DFT results

With r2SCAN+rVV10, we obtain for a neutral Bi vacancy (V_{Bi}) in Bi2AuY (#123) (supercell of 32 atoms) a density of electronic states g(E) within roughly 0.4 eV on either side of the Fermi level of 0.428 states/eV per atom.
With PBEsol, we obtain for the (010) surface of Ta2Se3 (P21/m) (5.0 Å film) an E_vac − E_CBM of 4.3 eV.